{"compound": "SiH3OC(CH3)(CHC(CH3)(O))* → acac* + SiH3* on the Si-terminated (011) surface of MnP-type RhSi (b < a < c)", "system": "acac: acetylacetonate", "method": "harmonic transition-state theory on r²SCAN+rVV10//rev-vdW-DF2", "remark": "the same calculation in rev-vdW-DF2 missed its lab check on barriers; a lower, chelated state may have been missed; DFT didn't follow the whole path", "200 °C forward rate constant, log10(k/s⁻¹)": 5.0, "300 °C forward rate constant, log10(k/s⁻¹)": 6.5, "400 °C forward rate constant, log10(k/s⁻¹)": 7.6}
{"compound": "amorphous InGaZnO4 with 6.9 OH per nm²", "system": "inhibitor layer of (dimethylamino)trimethylsilane (bound by SiMe3(NMe2) + H* → SiC3H9* + C2H7N), 1.16 nm² cell", "method": "rev-vdW-DF2//r²SCAN+rVV10", "remark": "r2SCAN+rVV10 missed its lab check on layers' densities and losses; one patch of a glass that a learned potential made; the slab has a lower form", "saturation coverage, until sites run out or further molecules gain over 0.5 eV less than the first [molecules per nm²]": 2.6}
{"compound": "rutile TiO2 with 1 Ti replaced by Al and 1 by Ta in a supercell of 8 formula units", "system": "monodomain (001) epilayer, +2% biaxial strain, most stable arrangement identified, sp. gr. Cm, ideal rutile crystal axes a ≤ b, constant-strain conditions at 0 K", "method": "PBEsol", "remark": "the same calculation in r2SCAN+rVV10 missed its lab check; the cell is polar, so this may be a frozen ferroelectric's response; undoped rutile TiO2 comes out much too soft", "mean static dielectric constant ε0": 289, "static relative permittivity along the film normal": 112, "zero-frequency relative permittivity along a": 378, "static εr along b": 378, "static relative permittivity along the c axis": 112}
{"compound": "Si(111) with a single hydrogen atom chemisorbed on each first-layer silicon atom", "system": "etch step (*Si)3SiBr + HF(g) → (*Si)2SiBrF + *SiH (HF breaking the Si-Si back bond), 1.15 nm² slab model", "method": "rev-vdW-DF2//r²SCAN+rVV10", "remark": "not checked against measurements; other bonds change too", "energy change on forming the product from the separated reactants [eV]": -0.08}